Computed values

LaAlSi (space group P-6m2), on the lattice of LaAlGe by DFT (PBEsol) -> minimum optical phonon frequency ω$_{min}$ at the Γ point (imaginary modes negative) 103.9 cm-1
PtAg3 (space group Pm-3m) by vdW-DF2 -> minimum optical phonon frequency ω$_{min}$ at the Γ point (imaginary modes negative) 95.51 cm-1
CoTiSi (space group P$\bar{6}$2m), uniaxial strain ∥ [11$\bar{2}$0]: +2.4% by PET-MAD-S 1.6 (machine-learned potential) -> minimum optical phonon frequency ω$_{min}$ at the Γ point (imaginary modes negative) 70.62 cm-1
Cu$_4$Ti$_3$ (space group I4/mmm), biaxial ε$_∥$ = -2%, (001) plane by PET-OMat-S (machine-learned potential) -> minimum optical phonon frequency ω$_{min}$ at the Γ point (imaginary modes negative) 113.0 cm-1